Calculated properties

crystal; case; theory; remark; result
(101)-oriented α-cristobalite SiO₂ with a single-silanol surface concentration of 4.9 × 10¹⁴ cm⁻²; "C atom (in C4H11HfO3; bonded to 2 H, O and C; one of 2 alike) of the adsorbed product of the step O-Hf(OEt)3* + H2O → O-Hf(OH)(OEt)2* + EtOH (earlier: Hf(OEt)4 monomer binds at O-H and loses OEt as EtOH), adsorbed at an areal density of 0.61/nm²"; r2SCAN+rVV10; the product may have lower forms; "bond length d(C-H) 1.10 Å; bond length d(C-O) 1.42 Å; r(C-C) 1.51 Å; height z (z = 0 at the top heavy atom of the adsorbate-free surface) 1.3 Å"
Ir(111)-(2×2) with 0.25 ML of O in fcc sites; "C atom (bonded to H and 2 C; one of 4 alike) of intact adsorbed benzotriazole, adsorbed at an areal density of 0.98/nm²"; r2SCAN+rVV10; -; "bond length d(C-H) 1.08 Å; C-C bond length (min) 1.38 Å; length of the longest carbon–carbon bond 1.40 Å; height z (z = 0 at the top heavy atom of the adsorbate-free surface) 4.0 Å"
clean NiSi(010) (Pnma setting, b the shortest axis); "C atom (bonded to H and 2 C, and to Si of the surface; one of 3 alike) of intact adsorbed aniline, adsorbed at an areal density of 0.89/nm²"; r2SCAN+rVV10; "the thin slab distorts; the surface is metastable, as it has a lower form"; "bond length d(C-H) 1.09 Å; C-C bond length (min) 1.44 Å; length of the longest carbon–carbon bond 1.50 Å; C–Si(surf) bond length 2.02 Å; height z (z = 0 at the top heavy atom of the adsorbate-free surface) 2.0 Å"
amorphous HfO₂ with 6.7 F atoms/nm²; "C atom (bonded to H and 2 C; one of 5 alike) of intact adsorbed aniline, adsorbed at an areal density of 0.84/nm²"; r2SCAN+rVV10; "one small patch, and a learned potential made the glass; the surface is metastable, as it has a lower form"; "bond length d(C-H) 1.08 Å; r(C-C) 1.39 Å; height z (z = 0 at the top heavy atom of the adsorbate-free surface) -0.4 Å"
clean α-Al₂O₃(0001) surface; "C atom (in C3H5O2; bonded to 2 H and 2 C) of reacted EtCOOH (split into C3H5O2 (on Al) and H (on O)), adsorbed at an areal density of 0.73/nm²"; r2SCAN+rVV10; other products may be lower; "bond length d(C-H) 1.09 Å; C-C bond length (min) 1.50 Å; length of the longest carbon–carbon bond 1.52 Å; height z (z = 0 at the top heavy atom of the adsorbate-free surface) 4.4 Å"
0.5 ML O(3-fold hollow)/Mo(110)-(2×1); C atom (bonded to 3 H and C) of intact adsorbed EtOH, adsorbed at an areal density of 0.89/nm²; r2SCAN+rVV10; -; "bond length d(C-H) 1.09 Å; r(C-C) 1.50 Å; height z (z = 0 at the top heavy atom of the adsorbate-free surface) 3.0 Å"
OH/H-terminated Si(100)-(2×1) (one of each per dimer, all OH on the same side of the dimer row); "C atom (in C3H7O; bonded to 3 H and C; one of 2 alike) of reacted acetone (turned into C3H7O (with H from the slab, on Si)), adsorbed at an areal density of 0.85/nm²"; r2SCAN+rVV10; other products may be lower; "bond length d(C-H) 1.09 Å; r(C-C) 1.52 Å; height z (z = 0 at the top heavy atom of the adsorbate-free surface) 1.1 Å"
gaseous N,N'-diisopropylformamidine (HiPr-fmd); "C atom (bonded to H, N and 2 C; C-N 1.45 Å, C-C 1.52 to 1.53 Å), isolated molecule"; r2SCAN+rVV10; -; bond length d(C-H) 1.11 Å
bare RuAl(110); "C atom (bonded to H, 2 C and Ni, and to Ru of the surface; one of 2 alike) of intact adsorbed NiCp2, coverage 1.00 per nm²"; r2SCAN+rVV10; partly dissociated, with a bond stretched by over 18%; "bond length d(C-H) 1.08 Å; C-C bond length (min) 1.45 Å; length of the longest carbon–carbon bond 1.47 Å; bond length d(C-Ni) 2.26 Å; C–Ru(surf) bond length 2.32 Å; height z (z = 0 at the top heavy atom of the adsorbate-free surface) 2.4 Å"
bare Ru(0001); "C atom (bonded to H, 2 C and Zr; one of 5 alike) of intact adsorbed ZrCp(NMe2)3, coverage 0.99 per nm²"; r2SCAN+rVV10; -; "bond length d(C-H) 1.08 Å; C-C bond length (min) 1.40 Å; length of the longest carbon–carbon bond 1.42 Å; bond length d(C-Zr) 2.64 Å; height z (z = 0 at the top heavy atom of the adsorbate-free surface) 5.1 Å"
bare CoSi2(111), ending in a Si-Co-Si trilayer; "C atom (bonded to H and 2 C; one of 2 alike) of intact adsorbed pyrrole, coverage 0.91 per nm²"; r2SCAN+rVV10; -; "bond length d(C-H) 1.08 Å; C-C bond length (min) 1.38 Å; length of the longest carbon–carbon bond 1.40 Å; height z (z = 0 at the top heavy atom of the adsorbate-free surface) 3.2 Å"
gaseous tetramethoxygermane (Ge(OMe)4); "C atom (bonded to 3 H and O; one of 4 alike), isolated molecule"; r2SCAN+rVV10; -; "bond length d(C-H) 1.09 Å; bond length d(C-O) 1.43 Å"